Calculated properties

| formula | space group | case | theory | remark | result |
|---|---|---|---|---|---|
| IrO2 | P4_2/mnm, no. 136 | bound He–vacancy pair, with the vacancy on the O site,, He in an O vacancy surrounded by 5 O and 2 Ir, vacancy creation included, He supplied as gas, removed O to pure O | PBEsol on rescaled r2SCAN geometries | not checked against measurements | E_sol (no ZPE) 5.35 eV; impurity solution energy after r2SCAN zero-point correction 5.45 eV |
| Re interstitial in a-Ni50Zr50 | - | initially placed in the largest voids and relaxed, averaged over sites | DFT (r2SCAN) | not checked against measurements; a learned potential made the glass | heat of solution relative to bulk Re 0.45 eV |
| V2AlC | P6_3/mmc, no. 194 | Cl at an interstitial site (Cl_i), most stable position, Cl coordination: 3 Al + 2 V, Cl precursor: HCl, by-product: H2 | r2SCAN+rVV10 on rescaled r2SCAN geometries | not checked against measurements | E_sol (no ZPE) 4.05 eV; impurity solution energy after r2SCAN zero-point correction 4.06 eV |
| a-As2Se3 | - | one NH3 molecule, lowest-energy interstitial site of one cell, centre 2.56 Å from the nearest pristine host atom, shortest contact with the host N···As 2.50 Å | r2SCAN+rVV10 | not checked against measurements; a learned potential made the glass | gas insertion energy E_ins (w.r.t. the free gas, negative for binding) -0.56 eV; zero-point correction to the dissolution energy 0.08 eV |
| an extra Ag atom in amorphous Zr2Al2O7 | - | charge 0, mean over cells' lowest sites | DFT (r2SCAN) | not checked against measurements; a learned potential made the glass; charge or spin leaves the guest in some cells | heat of solution relative to bulk Ag 3.00 eV; solution energy relative to a free Ag atom 0.13 eV |
| V2N | P-31m | Ge on N's site, the lowest of the inequivalent sites, rich limits set by the pure elements or spontaneous vacancies, ignoring other compounds | DFT (r2SCAN) | not checked against measurements | solution energy of Ge under V-rich conditions, relative to bulk Ge 3.08 eV; solution energy of Ge under N-rich conditions, relative to bulk Ge 6.37 eV |
| ZrN | Fm-3m, no. 225 | Sc substitutional on Zr (Sc_Zr), chemical-potential range limited by precipitation of the pure elements or by vacancies forming spontaneously, without other compounds as competing phases | DFT (r2SCAN) | not checked against measurements | solution energy of Sc under Zr-rich conditions, relative to bulk Sc -1.13 eV; solution energy of Sc under N-rich conditions, relative to bulk Sc -3.34 eV |
| Au interstitial in a-HfSiO4 | - | charge state -1, E_F at midgap, averaged over the lowest-energy site of each cell | r2SCAN+rVV10 on r2SCAN geometries | not checked against measurements; a learned potential made the glass | heat of solution relative to bulk Au 2.01 eV; solution energy relative to a free Au atom -1.81 eV |